First-principles data

Crystal, Space group, Case, Functional, Remark, Result, measured
Cu2IrP6Re, "R-3, rhombohedral", at 4 GPa, revPBE, -, average DOS within approximately ±0.2 eV of the Fermi level 0.555 states/eV per atom, -
Al2In3N6Sc, "C2, monoclinic", -, rSCAN, -, calculated Eg (direct) 2.500 eV, -
O8SiTi3, "Cmmm, orthorhombic", -, MACE-MPA-0 (machine-learned potential), -, formation energy from the elements -3.0 eV atom⁻¹, -
Se7TeZn8, "R3m, rhombohedral", +0.75% strain applied along the [0001] axis, Stillinger-Weber (force field), -, cell volume per atom 24 A^3/atom, -
AlIn2N2Sb, "Imm2, orthorhombic", -, PET-OMat-S (machine-learned potential), -, formation energy from the elements 0.0 eV atom⁻¹, -
RuSi2, "Fm-3m, cubic", -, PBE, without LO-TO splitting, highest-frequency Γ mode without LO–TO splitting 251 cm⁻¹, -
galena (PbS), Fm-3m, -, GW (G₀W₀@PBE), -, calculated Eg (direct) 0.764 eV, "smallest direct gap 0.41 eV (rocksalt, 300 K)"
Al3As2Ga2P3, "R3m, rhombohedral", -, PET-OMat-S (machine-learned potential), -, Hill shear modulus 44.23 GPa; polycrystalline Young's modulus (Hill) 110.3 GPa; stiffness matrix element C11 139.2 GPa; stiffness matrix element C12 43.49 GPa; stiffness matrix element C13 34.45 GPa; stiffness matrix element C33 150.1 GPa, -
Ba2O6TiZr, "P4mm, tetragonal", -, PBE, -, cell volume per atom 14 A^3/atom, -
AsGe2Sn, "Pmm2, orthorhombic", -, PBEsol, "doubtful: the k-mesh, or the interpolation on it, may be too coarse", average DOS within approximately ±0.2 eV of the Fermi level 0.392 states/eV per atom, -
Al2NbRu4Ti, "P4/mmm, tetragonal", under biaxial strain of -1% in the (001) plane, PBEsol, -, cell volume per atom 14 A^3/atom, -
S2Ti, "P-3m1, trigonal", -2.4% strain applied along the [1-100] axis, PBE+D3(BJ), -, unit-cell edge length a 3.303 angstrom; c-axis lattice parameter 5.543 angstrom; crystallographic density Dx 3.500 g/cc; mean nearest-neighbour distance 2.390 angstrom; shortest center-to-vertex distance in the S coordination polyhedron 2.390 angstrom; d_max from S to its first coordination shell 2.408 angstrom, "unstrained S2Ti (P-3m1): a = 3.412, c = 5.695 Å, density 3.28 g/cm³"
beta-ClCu, -, under biaxial strain of +1% in the (0001) plane, GFN1-xTB (tight binding), -, E_strain 0.959 meV per atom; mean in-plane stress σ∥ (positive = tensile) 0.734 GPa, -
CdSSeZn, "Pmm2, orthorhombic", -, PET-MAD-S 1.6 (machine-learned potential), -, cell volume per atom 24 A^3/atom, -
Al2HfO6Pb, "Imm2, orthorhombic", -, revPBE, -, calculated energy gap 3.1 eV, -
O2PbSnTe, "I4mm, tetragonal", -, SevenNet-0 (machine-learned potential), without LO-TO splitting, highest-frequency Γ mode without LO–TO splitting 456 cm⁻¹, -
MnCoAs, Pnma, -, PBE, -, net magnetic moment μ 1.0 μ_B/atom, -
BaCuFeO5Y, "P4mm, tetragonal", -1.5% strain applied along the [001] axis, LDA, -, electron spin polarization in an energy window around EF -26.61 %; largest on-site spin moment 3.045 Bohr magnetons; E_strain 1.354 meV per atom; σ_uniaxial (tensile > 0) -2.075 GPa, -
GeSi10Sn, "Cm, monoclinic", "-3% biaxial strain in (100), no Poisson relaxation", r2SCAN, doubtful, effective mass of electrons 0.30 m0, -
NiPdSi2, "Pmn21, orthorhombic", under biaxial strain of -2.4% in the (010) plane, PBE, -, average DOS within approximately ±0.2 eV of the Fermi level 0.295 states/eV per atom, -
MoReS4, -, "two-dimensional (2D) nanosheet, in-plane strain: +3%, biaxial", WC, -, average DOS within approximately ±0.2 eV of the Fermi level 0.560 states/eV per atom, -
Al2CaPb2, "P-3m1, trigonal", -, PBEsol, -, "crystallographic density Dx 6.302 g/cc; mean nearest-neighbour distance 2.883 angstrom; unit-cell edge length a 4.529 angstrom; c-axis lattice parameter 7.543 angstrom; ⟨dNN⟩ (Pb site, 4-fold coordination) 2.822 angstrom", -
PbTiO4, Cmmm, -, HSE06, -, calculated Eg (direct) 2.351 eV, -
rutile-type F2Ni, -, -, PBEsol, -, calculated energy gap 1.1 eV, band gap 9.0 eV
TiTaNbC3, I4mm, +0.5% uniaxial strain along [110], r2SCAN, -, strain averaged over the two transverse directions -0.079 %, -
ReS2Se2W, "R3m, rhombohedral", -, PBE+D3(BJ), -, cell volume per atom 18 A^3/atom, -
Hf7V, "P-6m2, hexagonal", at the lattice parameters of Ti7V, PBEsol, -, net magnetic moment μ 0.2 μ_B/atom, -
NbP, "I41md, tetragonal", "-2.4% biaxial strain in (100), no Poisson relaxation", PBE, -, E_strain 25.47 meV per atom; mean in-plane stress σ∥ (positive = tensile) -11.04 GPa, -
Bi2SeTe2, -, two-dimensional (2D) nanosheet, WC, -, effective mass of electrons 0.09 m0, -
δ-TaN, Fm-3m, -, PBEsol, doubtful, average DOS within approximately ±0.2 eV of the Fermi level 0.368 states/eV per atom, -
BaAl2HfO6, R32, -, r2SCAN, doubtful: it includes the strain energy of another functional's geometry, formation energy from the elements -3.2 eV atom⁻¹, -
HgMgSe2, "P3m1, trigonal", -0.75% strain applied along the [1-100] axis, SevenNet-l3i5 (machine-learned potential), -, cell volume per atom 29 A^3/atom, -